First-principles data

Within LDA, tetragonal MnPt8 (No. 139) is found to have a density of states within about 0.2 eV of the Fermi energy of 1.295 states/eV per atom, a spin polarisation in the vicinity of the Fermi level of 28.71 % and a largest on-site spin moment of 3.461 μ_B.

cubic HfNi4Pt (No. 216) was studied in HSE06, where its calculated VBM–CBM gap equals 0.00 eV.